According to DFT (PBEsol), polar orthorhombic (Pca2_1) Hf0.5Zr0.5O2, La on 12.5% of cation sites, Ti on 6.25% of cation sites, compensating O vacancies on 3.12% of O sites (zero stress, single Hf13Zr13La4Ti2O62 SQS, single domain, axis 1 ∥ long axis, axis 3 ∥ P (fluorite reference)) (remark: not checked against measurements; functionals disagree widely) has a piezoelectric coefficient e33 of -0.02 C/m².

According to r²SCAN+rVV10, polar orthorhombic (Pca21) ZrO2 with N on 3.12% of the anion sites and Cl on 3.12% of the anion sites (stress-free, Zr32O60N2Cl2 cell, single domain, axis 1 the long one and 3 along the polarization as counted from fluorite) (remark: not checked against measurements) has a piezoelectric coefficient e33 of -1.57 C/m², a piezoelectric coefficient e31 of -1.72 C/m², a piezoelectric coefficient e32 of -1.94 C/m², a piezoelectric coefficient e15 of -0.30 C/m² and a piezoelectric coefficient e24 of 0.63 C/m².

At the DFT-LDA level, Pca2₁ Hf0.5Zr0.5O2 with Ba on 6.25% and W on 6.25% of the cation sites (zero stress, single Hf14Zr14Ba2W2O64 SQS, single domain, axis 1 ∥ long axis, axis 3 ∥ P (fluorite reference)) (remark: not checked against measurements) shows a piezoelectric coefficient e33 of -1.96 C/m², a piezoelectric coefficient e31 of -1.79 C/m², a piezoelectric coefficient e32 of -1.44 C/m², a piezoelectric coefficient e15 of -0.18 C/m² and a piezoelectric coefficient e24 of 0.85 C/m².

According to HSE06 hybrid DFT, polar o-ZrO2 with 12.5% of the cations replaced by Ho and 3.12% of the O sites left vacant as compensation (zero stress, single Zr28Ho4O62 SQS, single domain, axis 1 ∥ long axis, axis 3 ∥ P (fluorite reference)) (remark: not checked against measurements; a more distorted form of the stress-free polar phase is lower) has a piezoelectric coefficient e33 of -0.78 C/m², a piezoelectric coefficient e31 of -0.77 C/m², a piezoelectric coefficient e32 of -1.12 C/m², a piezoelectric coefficient e15 of -0.05 C/m² and a piezoelectric coefficient e24 of 0.69 C/m².

At the DFT (PBEsol) level, polar orthorhombic (Pca21) ZrO2 with Sr on 3.12% of the cation sites, compensating vacancies on 1.56% of the O sites and uncompensated vacancies on 1.56% of the O sites (stress-free, one quasi-random Zr31SrO62 cell, single domain, axis 1 the long one and 3 along the polarization as counted from fluorite) (remark: not checked against measurements) shows a piezoelectric coefficient e33 of -1.59 C/m², a piezoelectric coefficient e31 of -1.14 C/m², a piezoelectric coefficient e32 of -1.69 C/m², a piezoelectric coefficient e15 of -0.17 C/m² and a piezoelectric coefficient e24 of 0.74 C/m².

At the r2SCAN meta-GGA level, Pca2₁ Hf0.5Zr0.5O2 with Y on 3.12% and P on 3.12% of the cation sites (zero stress, single Hf15Zr15YPO64 SQS, single domain, axis 1 ∥ long axis, axis 3 ∥ P (fluorite reference)) (remark: not checked against measurements) shows a piezoelectric coefficient e33 of -1.22 C/m², a piezoelectric coefficient e31 of -1.92 C/m², a piezoelectric coefficient e32 of -1.60 C/m², a piezoelectric coefficient e15 of -0.24 C/m² and a piezoelectric coefficient e24 of 0.65 C/m².

At the r²SCAN+rVV10 level, polar orthorhombic (Pca21) HfO2 with Y on 12.5% of the cation sites and compensating vacancies on 3.12% of the O sites ((001) film at -2% biaxial strain, one quasi-random Hf28Y4O62 cell, single domain, axis 1 the long one and 3 along the polarization as counted from fluorite) (remark: not checked against measurements) shows a piezoelectric coefficient e33 of -0.36 C/m², a piezoelectric coefficient e31 of 0.20 C/m², a piezoelectric coefficient e32 of -1.28 C/m², a piezoelectric coefficient e15 of 0.37 C/m² and a piezoelectric coefficient e24 of 0.81 C/m².

At the HSE06 hybrid DFT level, polar orthorhombic (Pca21) HfO2 with Sr on 6.25% of the cation sites and Mo on 6.25% of the cation sites (stress-free, one quasi-random Hf28Sr2Mo2O64 cell, single domain, axis 1 the long one and 3 along the polarization as counted from fluorite) (remark: not checked against measurements) shows a piezoelectric coefficient e33 of -2.26 C/m², a piezoelectric coefficient e31 of -3.78 C/m², a piezoelectric coefficient e32 of -2.31 C/m², a piezoelectric coefficient e15 of -0.58 C/m² and a piezoelectric coefficient e24 of 0.46 C/m².

According to HSE06 hybrid DFT, Pca2₁ ZrO2 with Y on 6.25% and V on 6.25% of the cation sites (zero stress, single Zr28Y2V2O64 SQS, single domain, axis 1 ∥ long axis, axis 3 ∥ P (fluorite reference)) (remark: not checked against measurements; the polar phase is strongly distorted; functionals disagree widely) has a piezoelectric coefficient e33 of -0.67 C/m².

According to DFT (PBEsol), S-doped wurtzite Zn0.67Mg0.33O (8.33% anion substitution) (fully relaxed, single Zn32Mg16O44S4 SQS, single domain) (remark: not checked against measurements) has a piezoelectric coefficient e33 of 1.32 C/m², a piezoelectric coefficient e31 of -0.59 C/m², a piezoelectric coefficient e15 of -0.45 C/m² and a piezoelectric modulus e31,f of a laterally clamped film of -1.26 C/m².

At the r2SCAN meta-GGA level, ZnO (wurtzite), Ce content 2.08% of cation sites, compensating cation vacancies 2.08% of cation sites (fully relaxed, single Zn46CeO48 SQS, single domain) (remark: not checked against measurements) shows a piezoelectric coefficient e33 of 1.31 C/m², a piezoelectric coefficient e31 of -0.49 C/m², a piezoelectric coefficient e15 of -0.38 C/m² and a piezoelectric modulus e31,f of a laterally clamped film of -1.12 C/m².

At the r2SCAN meta-GGA level, polar orthorhombic (Pca2_1) ZrO2, La on 6.25% of cation sites, Sc on 6.25% of cation sites, compensating O vacancies on 3.12% of O sites (zero stress, single Zr28La2Sc2O62 SQS, single domain, axis 1 ∥ long axis, axis 3 ∥ P (fluorite reference)) (remark: not checked against measurements; a more distorted form of the stress-free polar phase is lower) shows a piezoelectric coefficient e33 of -1.26 C/m², a piezoelectric coefficient e31 of -1.26 C/m², a piezoelectric coefficient e32 of -1.66 C/m², a piezoelectric coefficient e15 of -0.14 C/m² and a piezoelectric coefficient e24 of 0.61 C/m².

At the DFT-LDA level, Pca2₁ Hf0.5Zr0.5O2 with Ga on 6.25% and P on 6.25% of the cation sites (zero stress, single Hf14Zr14Ga2P2O64 SQS, single domain, axis 1 ∥ long axis, axis 3 ∥ P (fluorite reference)) (remark: not checked against measurements; functionals disagree widely) shows a piezoelectric coefficient e33 of -0.78 C/m².

At the r2SCAN meta-GGA level, polar orthorhombic (Pca21) Hf0.25Zr0.75O2 with Sc on 12.5% of the cation sites and compensating vacancies on 3.12% of the O sites (stress-free, one quasi-random Zr21Hf7Sc4O62 cell, single domain, axis 1 the long one and 3 along the polarization as counted from fluorite) (remark: not checked against measurements; functionals disagree widely) shows a piezoelectric coefficient e33 of -0.43 C/m².

According to DFT-LDA, polar orthorhombic (Pca21) HfO2 with Al on 3.12% of the cation sites, Y on 3.12% of the cation sites and compensating vacancies on 1.56% of the O sites (stress-free, one quasi-random Hf30AlYO63 cell, single domain, axis 1 the long one and 3 along the polarization as counted from fluorite) (remark: not checked against measurements) has a piezoelectric coefficient e33 of -1.49 C/m², a piezoelectric coefficient e31 of -1.36 C/m², a piezoelectric coefficient e32 of -1.36 C/m², a piezoelectric coefficient e15 of -0.14 C/m² and a piezoelectric coefficient e24 of 0.75 C/m².

According to r²SCAN+rVV10, wurtzite AlN with In on 8.33% of the cation sites and Gd on 8.33% of the cation sites (stress-free, one quasi-random Al40In4Gd4N48 cell, single domain) (remark: not checked against measurements) has a piezoelectric coefficient e33 of 1.48 C/m², a piezoelectric coefficient e31 of -0.60 C/m², a piezoelectric coefficient e15 of -0.38 C/m² and a piezoelectric modulus e31,f of a laterally clamped film of -1.10 C/m².